Computed values

| Crystal | Theory | d_Ti-Cl (central atom-ligand bond) [angstrom] | d_Ti-N (central atom-ligand bond) [angstrom] | Intrinsic atomic orbital charge on the central Ti [e] | Bader partial charge on the Ti centre [e] |
|---|---|---|---|---|---|
| gaseous TiCl3(NCO) | PBE0-D3(BJ) | 2.169 | 1.849 | 1.25 | 2.13 |